Calculated properties

Within DFT (PBEsol), Ti diffusion along the Rh(111)/Si-terminated 3C-SiC(111) coincidence interface (coincidence-site match of 4:3 surface cells, θ = 30°, SiC strain 0.7%, 0.7%) (remark: the same calculation in r2SCAN missed its lab check; an idealized interface) is found to have an energy of the substitutional Ti above the most stable state of Ti there of 0.00 eV and an energy of the pair of substitutional Ti and a vacancy on Rh sites above the most stable state of Ti there of 1.49 eV.
Ti diffusion along the coincidence interface of Rh(111) with Ti-terminated TiN(111) (coincidence-site match of 16:13 surface cells, θ = 13.9°, TiN strain -0.4%, -0.4%) was studied in r2SCAN meta-GGA (remark: this method missed its lab check; an idealized interface), where its energy of the substitutional Ti above the most stable state of Ti there equals 0.00 eV.
Ti solute diffusion along the fcc-Al Σ7 (321)/[-111] symmetric tilt GB was studied in DFT (PBEsol) (remark: the same calculation in r2SCAN missed its lab check), where its energy of the substitutional Ti above the most stable state of Ti there equals 0.00 eV and its energy of the Ti interstitial or interstitialcy above the most stable state of Ti there equals 0.35 eV.